the reaction CHC* → CH* + C* on Al-terminated Al3Ti(110) by RPBE//rev-vdW-DF2 (remark: the saddle has no imaginary mode on a rigid slab) → forward barrier E_a,fwd, referenced to the adsorbed reactant 0.90 eV
gaseous Mo(C4H6)(CO), name: (butadiene)(carbonyl)molybdenum by CCSD(T)//ωB97X-D3(BJ) (remark: not checked against measurements) → vertical IP 6.97 eV, vertical first electron affinity 0.82 eV
an O vacancy near the interface of SiO2 on Si0.75Ge0.25(001) strained to Si, 0.9 Å into the Si0.75Ge0.25 from interface 1, total charge 0, reaction: Si-Si + HF → Si-F + H-Si by HISS (remark: one path at one site in one model; the reactants have a lower arrangement; not checked against measurements) → initial-state energy, E_IS, with the lone neutral site and HF in the gas phase as the energy zero 0.12 eV
InGaZnO4 (P2/m), Zn on Ga's site, Ga and Zn ordered in rows, charge +1, spin 1, about Cs symmetry, nucleus: In with 6 O at 2.14 to 2.24 Å, 3.28 Å from the atom with the most spin, mean of 2 alike by r2SCAN on HSE06 geometries (remark: a mean over unlike nuclei or directions) → NQCC of ¹¹⁵In 144 MHz, spin-up minus spin-down electron count in the atom's Voronoi cell -0.002 electrons
CCN* → C2* + N* on Ru(0001) by rev-vdW-DF2 → carbon-nitrogen distance in the activated complex (bond being broken) 1.80 Å, ν_imag of the transition state (magnitude, slab frozen) 503 cm^-1, net Bader charge of the adsorbate at the transition state -1.47 e, ZPVE correction to the forward barrier height -0.09 eV
bare Co(0001), reaction HfCl4 → HfCl3* + Cl* at a full inhibitor layer of aniline (bound by aniline → C6H6N* + ½ H2; 2.0 per nm²), less one molecule per cell,, 1.47 nm² cell by r2SCAN+rVV10 (remark: an unconfirmed saddle) → reacting Hf···Cl separation at the transition state 2.95 Å, reacting Hf···Co separation at the transition state 2.86 Å, reacting Cl···Co separation at the transition state 2.55 Å
amorphous multicomponent oxide with In, Ga and Zn cations in a mole ratio of 1:3:6, Ga atom (with a share of the trapped electrons; neighbours O at 1.84, 1.93 and 1.95 Å; nearest metal Zn at 2.34 Å; 1.53 Å from the defect) at an O vacancy (charge 0; the missing O was bonded to 1 Ga and 2 Zn; nearest metals Ga at 1.5 Å, Zn at 1.6 Å, Zn at 2.6 Å, Ga at 2.9 Å and Zn at 3.7 Å) by LAK ΔSCF on r2SCAN geometries (remark: not checked against measurements; a learned potential made the glass; includes a lasting rearrangement of the glass) → ΔBE(Ga 2p) relative to the Ga mean in the defect-free film -0.97 eV
zinc-blende AlP (F-43m), F on P's site, charge +2, F relaxed off the site, no free-carrier scattering, 1e20 defects/cm³ by PBEsol (partly with r2SCAN force constants) + T-matrix and Boltzmann transport (remark: the same calculation in r2SCAN missed its lab check on dopants that give free carriers; the defect's scattering is probably a little low) → κ_L reduction at 300 K 58 %, defect contribution to the thermal resistivity at 300 K 17 m K/kW
wurtzite-structure AlN with 37.5% of its cation sites occupied by Sc, zero stress, one Al30Sc18N48 special quasirandom structure (SQS) by r2SCAN+rVV10 → average effective coordination number of Al 4.0, mean interatomic distance from Al to its bonded neighbors 1.910 Å, average effective coordination number of Sc 4.0, mean interatomic distance from Sc to its bonded neighbors 2.073 Å, average effective coordination number of N 3.8, mean interatomic distance from N to its bonded neighbors 1.954 Å
Cl-passivated Si(111) (one Cl per top-layer Si), recoil ejection of Cl from the surface, outward normal impulse on an outermost chlorine atom bound to 1 surface silicon atom, 1.15 nm² simulation cell at 0 K by HSE06 on r2SCAN geometries (remark: the same calculation in r2SCAN missed its lab check on differences between elements' cohesive energies) → neutral Cl removal energy at frozen geometry 3.99 eV
trigonal Te, Na in an interstitial position by r2SCAN+rVV10 → distance between Na and its nearest neighbor Te in the +1 charge state 2.94 Å
solid Si5H8Cl4 (SMILES Cl[SiH2][Si]([SiH2]Cl)([SiH2]Cl)[SiH2]Cl), crystal of discrete molecules packed in I-4, 1 f.u. in the primitive cell by r2SCAN-D4//rev-vdW-DF2 (remark: the same calculation in rev-vdW-DF2 missed its lab check on differences between like compounds; melting and decomposition are ignored; a very soft mode may overstate the entropy and pressure) → log10(p_vap/Pa) at 25 °C 3.7, log10(p_vap/Pa) at 75 °C 6.1, log10(p_vap/Pa) at 125 °C 7.8, equilibrium sublimation temperature at p = 1 Torr 271 K
hexagonal La2O3 (P-3m1), interstitial Au by r2SCAN → Bader charge on Au for defect charge state q = +3 0.99 e, Bader charge on Au for defect charge state q = +1 0.31 e, Bader charge on Au for defect charge state q = -1 -0.60 e
pair of neutral Be and Al atoms in vacuum, ΔE = E_pair − ΣE_atom, lowest electronic state identified by scalar-relativistic r2SCAN (remark: not checked against measurements) → interaction energy at a separation of 0.25 Å 857.9 eV, interaction energy at a separation of 0.3 Å 612.7 eV, interaction energy at a separation of 0.35 Å 446.2 eV, interaction energy at a separation of 0.4 Å 328.3 eV, interaction energy at a separation of 0.45 Å 243.8 eV, interaction energy at a separation of 0.5 Å 183.0 eV
single silver atom on free-standing graphene with a four-atom vacancy centred on one C with its three neighbours, its 6 edge atoms each bonded to one H, activated state for permeation through the membrane by r2SCAN+rVV10 → E_def(sheet) 0.83 eV
layered hexagonal (held flat) GaN with Be on 16.7% of the cation sites and Sn on 16.7% of the cation sites, stress-free, one quasi-random Ga32Be8Sn8N48 cell by r2SCAN (remark: not checked against measurements) → a 3.270 Å, lattice constant c 4.933 Å
SiHMe3 adsorbed on hydroxylated monoclinic HfO2(-111), with 2.3 terminal OH, 2.3 bridging OH and 2.3 H2O per nm², 0.76 intact molecules per nm² by rev-vdW-DF2//r2SCAN+rVV10 (remark: not checked against measurements) → energy of adsorption, negative when adsorption is favorable -0.56 eV
F_O in amorphous Ga-Zn oxide (Ga:Zn = 1:1), site: O, original coordination: 2 Ga (1.84, 1.89 Å) + 1 Zn (1.91 Å), Fermi level: CBM, reference states: ½F2 and ½O2 by HSE06 (remark: a learned potential made the glass; not checked against measurements; one site in one model; includes a lasting rearrangement of the glass) → E^f (q = +1) 0.04 eV, E^f (q = -1) 0.18 eV
W on Mo's site beside a vacancy of S in free-standing monolayer 2H-MoS2 by r2SCAN+rVV10 (remark: such values missed their lab check) → trap level E_t − E_v (0/−) 1.58 eV, trap depth E_c − E_t (0/−) 0.18 eV, ε(0/-1) − E_vac -4.58 eV
amorphous Si3N4 with 4.3 NH2 and 4.3 NH per nm², reaction N-H* + MoCl5 → N-MoCl4* + HCl at a full inhibitor layer of 2,2,6,6-tetramethyl-3,5-heptanedione (enol) (bound by Hthd + NH2* → C11H19O2* + NH3; 1.7 per nm²), 1.16 nm² cell by optB88-vdW//r2SCAN+rVV10 (remark: not checked against measurements; a higher saddle may lie on the way; from a constrained structure, not a true saddle; its edge-sharing tetrahedra may be unusually reactive; one patch of a glass that a learned potential made; the slab has a lower form) → E_TS relative to the separated reactants 0.96 eV, ΔE‡ shift of the TS level by the inhibitor (inhibited − uninhibited, best site on each) 1.98 eV
gaseous AlH2(OtBu)⁻, doublet, anion of: (tert-butoxo)dihydridoaluminium by ωB97X-D3(BJ) (remark: the ion is at best metastable) → zero-point energy correction 3.750 eV
reaction Ru(PH3)(g) → Ru(g) + PH3(g) by r2SCAN-D4//ωB97X-D3(BJ) (remark: not checked against measurements; a species has a lower, rearranged form; an atom's spin-orbit lowering may be too small) → dissociation energy at 0 K 1.12 eV
La4C5Cl2 (C2/m), r2SCAN structure, axes b < c < a by PBEsol + Boltzmann transport with a constant mean free path (remark: the same calculation in r2SCAN missed its lab check) → single-band carrier concentration at 295 K from the absolute value of the mean R_H 1.38 ×10²² cm⁻³, 295 K Hall mobility per nm of MFP 1.55 cm2/V·s
hafnon (HfSiO4), Nb substituting for Hf by G0W0@r2SCAN + r2SCAN relaxation energies (remark: less sure for a partly filled d or f shell; the host's gap may be too narrow; not converged with the cell's size; not checked against measurements) → trap level E_t − E_v (+/0) 4.15 eV
reaction of adsorbed NH3 with adsorbed Cl to give adsorbed NH2 and adsorbed HCl on Al-terminated γ-TiAl(110) by optB88-vdW//rev-vdW-DF2 (remark: not checked against measurements) → reaction energy with each species adsorbed separately 0.94 eV
GaAs (#216), Mn_Ga at the Ga core of the 30° Shockley partial dislocation, Burgers vector 1/6⟨112⟩, line along ⟨110⟩, glide plane (111), core structure: glide set, with its core atoms paired along the line, one defect per 16.0 Å of line by r2SCAN → d_NN(Mn), bulk, q = -1 2.49 Å, Löwdin atomic charge on Mn in the bulk (q = -1) 1.06 e, local magnetic moment of Mn in the bulk host, charge state -1 (Hirshfeld partitioning) 4.35 μ_B
amorphous multicomponent oxide with In, Ga and Zn cations in a mole ratio of 4:1:1, Ga atom (bonded to 5 O at 1.87 to 2.06 Å), pristine structure from quench run 1 by HSE06 on r2SCAN geometries (remark: such values missed their lab check; a learned potential made the glass) → ⁷¹Ga QCC (C_Q) 11.9 MHz
clean (0001)-oriented α-Al2O3 surface, F atom (bonded to C; F-C 1.38 Å; one of 2 alike) of intact adsorbed hexafluorobutadiene, coverage = 0.73/nm2 by HSE06 ΔSCF on r2SCAN+rVV10 geometries (remark: not checked against measurements) → F 1s XPS peak shift on the binding-energy scale (zero at F bonded to C in gas-phase C4F6, with its heavy neighbor 1.31 Å away) -3.75 eV
wurtzite-structure AlN with 33.3% of its cation sites occupied by Y, 0 GPa, one Al32Y16N48 quasirandom supercell, spatially uniform +P to −P switching through P6_3/mmc by HSE06 on r2SCAN+rVV10 geometries (remark: not checked against measurements) → energy barrier for polarization reversal 200.0 meV per formula unit
dried amorphous SiO2 surface with strained, exposed Si and a free OH density of 1.4 nm⁻², C atom (bonded to 2 H and 2 C) of intact adsorbed (2,4-dimethylpentadienyl)(ethylcyclopentadienyl)ruthenium, coverage = 0.69/nm2 by r2SCAN ΔSCF on r2SCAN+rVV10 geometries (remark: not checked against measurements; one small patch, and a learned potential made the glass; the surface is metastable, as it has a lower form) → core-level C 1s binding-energy shift (relative to C bonded to 2 H and 2 C in gaseous Ru(EtCp)(dmpd)) 1.74 eV, initial-state part of the C 1s shift (relative to C bonded to 2 H and 2 C in gaseous Ru(EtCp)(dmpd)) 2.22 eV, final-state (screening) part of the C 1s shift (relative to C bonded to 2 H and 2 C in gaseous Ru(EtCp)(dmpd)) -0.48 eV
Al (#225), decohesion at a (111) layer of interstitial oxygen atoms, 3.63 O atoms/nm² (1 per 4 primitive surface cells), charge-neutral supercell, cleaved between atomic layers 2.30 Å apart by r2SCAN (remark: not checked against measurements) → rigid ΔW_sep per O atom (doped minus pure crystal) -0.97 eV, peak tensile stress in unrelaxed cleavage 10.3 GPa, change in peak cohesive stress (σ_max − σ_max,pure)/σ_max,pure -24.0 %
gas-phase dissociative electron attachment e⁻ + SiH3(nPr) → SiH3 + nPr⁻ by B2GP-PLYP-D3(BJ)//ωB97X-D3(BJ) (remark: not checked against measurements) → thermochemical threshold at 0 K 3.66 eV